Computed values

- SiOCH, modeled as methylated amorphous SiO$_{2}$ with 2.8 Si-CH$_{3}$ and 1.4 OH per nm², 1-octanethiol adsorbed, supercell area of 2.90 nm²: r2SCAN+rVV10 (remark: one patch of a glass that a learned potential made; the slab may have a lower form) nearest-neighbor distance from the molecule's S to surface H 2.23 Å, net charge of the adsorbed molecule by Bader charge analysis 0.05 e